Within HSE06 + spin-orbit coupling, AgBaTe3Y [No. 63] is found to have an intrinsic carrier density at 600 K of 6.9e+14 per cm³ and an intrinsic carrier density at 900 K of 4.9e+16 per cm³.
Within HSE06 + spin-orbit coupling, cubic antiperovskite Ca3GeO [Pm-3m] is found to have an intrinsic carrier density at room temperature of 7.4e+14 per cm³, an intrinsic carrier density at 600 K of 1.8e+17 per cm³ and an intrinsic carrier density at 900 K of 1.7e+18 per cm³.
AuGaHf [No. 187] was studied in r2SCAN + spin-orbit coupling (remark: The undoped crystal's own electrons and holes change the coefficient by 10 μV/K or more up to 10²¹ per cm³ at 300 K, up to 10²¹ at 600 K and up to 10²¹ at 900 K, and the second set's often at heavier doping and lower temperature too. Those values, of which some even have their sign reversed, hang on the overlap, and on giving electrons and holes the same relaxation time. HSE06 gives these bands no gap), where its intrinsic carrier density at room temperature equals 1e+21 per cm³, its intrinsic carrier density at 600 K equals 1.1e+21 per cm³ and its intrinsic carrier density at 900 K equals 1.2e+21 per cm³.
BiGeTe3 [No. 162] was studied in r2SCAN + spin-orbit coupling (remark: The undoped crystal's own electrons and holes change the coefficient by 10 μV/K or more up to 10¹⁸ per cm³ at 300 K, up to 10¹⁹ at 600 K and up to 10²⁰ at 900 K, and the second set's often at heavier doping and lower temperature too. Those values, of which some even have their sign reversed, hang on the gap, and on giving electrons and holes the same relaxation time. r2SCAN usually makes a gap too narrow. HSE06 gives these bands a gap of 0.08 eV), where its intrinsic carrier density at room temperature equals 3.6e+17 per cm³, its intrinsic carrier density at 600 K equals 3.4e+18 per cm³ and its intrinsic carrier density at 900 K equals 1.3e+19 per cm³.
Within r2SCAN + spin-orbit coupling, YZnInSe3 [Cmcm] is found to have an intrinsic carrier density at 900 K of 2.5e+15 per cm³.
As2La [No. 14] was studied in r2SCAN + spin-orbit coupling (remark: The undoped crystal's own electrons and holes change the coefficient by 10 μV/K or more up to 10¹⁸ per cm³ at 300 K, up to 10¹⁹ at 600 K and up to 10²⁰ at 900 K, and the second set's often at heavier doping and lower temperature too. Those values, of which some even have their sign reversed, hang on the gap, and on giving electrons and holes the same relaxation time. r2SCAN usually makes a gap too narrow. HSE06 gives these bands a gap of 0.37 eV), where its intrinsic carrier density at room temperature equals 8.2e+16 per cm³, its intrinsic carrier density at 600 K equals 4.1e+18 per cm³ and its intrinsic carrier density at 900 K equals 2.1e+19 per cm³.
Within r2SCAN + spin-orbit coupling, Hg2INaO2 [No. 180] is found to have an intrinsic carrier density at 900 K of 4.2e+15 per cm³.
I2PdTe [No. 2] was studied in r2SCAN + spin-orbit coupling (remark: The undoped crystal's own electrons and holes change the coefficient by 10 μV/K or more up to 10¹⁸ per cm³ at 300 K, up to 10²⁰ at 600 K and up to 10²⁰ at 900 K, and the second set's often at heavier doping and lower temperature too. Those values, of which some even have their sign reversed, hang on the gap, and on giving electrons and holes the same relaxation time. r2SCAN usually makes a gap too narrow. HSE06 gives these bands a gap of 0.49 eV), where its intrinsic carrier density at room temperature equals 5.8e+17 per cm³, its intrinsic carrier density at 600 K equals 1.1e+19 per cm³ and its intrinsic carrier density at 900 K equals 4.2e+19 per cm³.
stannite Cu2HgSiTe4 [No. 121] was studied in r2SCAN + spin-orbit coupling (remark: The undoped crystal's own electrons and holes change the coefficient by 10 μV/K or more up to 10¹⁸ per cm³ at 300 K, up to 10¹⁹ at 600 K and up to 10²⁰ at 900 K, and the second set's often at heavier doping and lower temperature too. Those values, of which some even have their sign reversed, hang on the gap, and on giving electrons and holes the same relaxation time. r2SCAN usually makes a gap too narrow. HSE06 gives these bands a gap of 0.65 eV), where its intrinsic carrier density at room temperature equals 3.1e+17 per cm³, its intrinsic carrier density at 600 K equals 4.2e+18 per cm³ and its intrinsic carrier density at 900 K equals 1.4e+19 per cm³.
AsPdY [No. 62] was studied in HSE06 + spin-orbit coupling, where its intrinsic carrier density at room temperature equals 5.2e+18 per cm³, its intrinsic carrier density at 600 K equals 2.3e+19 per cm³ and its intrinsic carrier density at 900 K equals 5.2e+19 per cm³.
PbO2 [C2/m] was studied in r2SCAN + spin-orbit coupling (remark: The undoped crystal's own electrons and holes change the coefficient by 10 μV/K or more up to 10¹⁹ per cm³ at 300 K, up to 10²⁰ at 600 K and up to 10²¹ at 900 K, and the second set's often at heavier doping and lower temperature too. Those values, of which some even have their sign reversed, hang on the gap, and on giving electrons and holes the same relaxation time. r2SCAN usually makes a gap too narrow. HSE06 gives these bands a gap of 0.77 eV), where its intrinsic carrier density at room temperature equals 2.7e+18 per cm³, its intrinsic carrier density at 600 K equals 1.9e+19 per cm³ and its intrinsic carrier density at 900 K equals 4.9e+19 per cm³.
tetragonal STl [No. 140] was studied in r2SCAN + spin-orbit coupling (remark: The undoped crystal's own electrons and holes change the coefficient by 10 μV/K or more up to 10¹⁸ per cm³ at 600 K and up to 10¹⁹ at 900 K, and the second set's often at heavier doping and lower temperature too. Those values, of which some even have their sign reversed, hang on the gap, and on giving electrons and holes the same relaxation time. r2SCAN usually makes a gap too narrow. HSE06 gives these bands a gap of 1.04 eV), where its intrinsic carrier density at room temperature equals 1.3e+14 per cm³, its intrinsic carrier density at 600 K equals 1.3e+17 per cm³ and its intrinsic carrier density at 900 K equals 1.9e+18 per cm³.
AlC2Zr3 MAX phase [No. 194] was studied in HSE06 + spin-orbit coupling, where its intrinsic carrier density at room temperature equals 6.5e+21 per cm³, its intrinsic carrier density at 600 K equals 6.5e+21 per cm³ and its intrinsic carrier density at 900 K equals 6.6e+21 per cm³.
Within HSE06, NNd [No. 225] is found to have an intrinsic carrier density at room temperature of 2.5e+14 per cm³, an intrinsic carrier density at 600 K of 2.1e+17 per cm³ and an intrinsic carrier density at 900 K of 2.9e+18 per cm³.
Within HSE06 + spin-orbit coupling, InCl [Cmcm] is found to have an intrinsic carrier density at 900 K of 1e+16 per cm³.
AgBi2ClS3 [No. 11] was studied in HSE06 + spin-orbit coupling, where its intrinsic carrier density at 600 K equals 1.3e+15 per cm³ and its intrinsic carrier density at 900 K equals 1.2e+17 per cm³.
Within HSE06 + spin-orbit coupling, Ba2PdO3 [Immm] is found to have an intrinsic carrier density at 900 K of 6.9e+15 per cm³.
Within r2SCAN + spin-orbit coupling, BaPdSi [No. 198] (remark: The undoped crystal's own electrons and holes change the coefficient by 10 μV/K or more up to 10²¹ per cm³ at 300 K, up to 10²¹ at 600 K and up to 10²¹ at 900 K, and the second set's often at heavier doping and lower temperature too. Those values hang on the overlap, and on giving electrons and holes the same relaxation time. HSE06 gives these bands no gap) is found to have an intrinsic carrier density at room temperature of 9.7e+20 per cm³, an intrinsic carrier density at 600 K of 1e+21 per cm³ and an intrinsic carrier density at 900 K of 1.1e+21 per cm³.
TlSe-type InGaSe2 [I4/mcm] was studied in HSE06 + spin-orbit coupling, where its intrinsic carrier density at room temperature equals 1.5e+18 per cm³, its intrinsic carrier density at 600 K equals 1e+19 per cm³ and its intrinsic carrier density at 900 K equals 2.5e+19 per cm³.
Within HSE06 + spin-orbit coupling, MoS2Se6W3 [No. 156] is found to have an intrinsic carrier density at 600 K of 2.6e+16 per cm³ and an intrinsic carrier density at 900 K of 5.6e+17 per cm³.
MgZnTe2 [P3m1] was studied in r2SCAN + spin-orbit coupling, where its intrinsic carrier density at 900 K equals 1e+15 per cm³.
Within r2SCAN + spin-orbit coupling, Ga2InSb3 [No. 9] (remark: The undoped crystal's own electrons and holes change the coefficient by 10 μV/K or more up to 10¹⁸ per cm³ at 300 K, up to 10¹⁹ at 600 K and up to 10¹⁹ at 900 K, and the second set's often at heavier doping and lower temperature too. Those values, of which some even have their sign reversed, hang on the gap, and on giving electrons and holes the same relaxation time. r2SCAN usually makes a gap too narrow. HSE06 gives these bands a gap of 0.40 eV) is found to have an intrinsic carrier density at room temperature of 5.5e+16 per cm³, an intrinsic carrier density at 600 K of 5.9e+17 per cm³ and an intrinsic carrier density at 900 K of 2.9e+18 per cm³.
Within r2SCAN + spin-orbit coupling, AgAuF6 [No. 148] (remark: The undoped crystal's own electrons and holes change the coefficient by 10 μV/K or more up to 10¹⁸ per cm³ at 600 K and up to 10¹⁹ at 900 K, and the second set's often at heavier doping and lower temperature too. Those values hang on the gap, and on giving electrons and holes the same relaxation time. r2SCAN usually makes a gap too narrow. HSE06 gives these bands a gap of 1.39 eV) is found to have an intrinsic carrier density at 600 K of 3.2e+17 per cm³ and an intrinsic carrier density at 900 K of 7.7e+18 per cm³.
Ga2Se3TeZn [No. 1] was studied in r2SCAN + spin-orbit coupling, where its intrinsic carrier density at 900 K equals 1.2e+15 per cm³.